We ran r2SCAN on CsCl-type RuAl(110) with an ordered adlayer of one H atom per primitive surface cell (primitive surface cell) (remark: the layer's order was imposed) and found that its mean length of the Ru–H bonds joining the added atoms to the substrate is 1.82 Å.
When hcp Ru (11$\bar{2}$0) facet carrying one H adatom per cell (80 Å² surface cell) is calculated with r2SCAN, the mean length of the Ru–H bonds joining the added atoms to the substrate is 1.79 Å.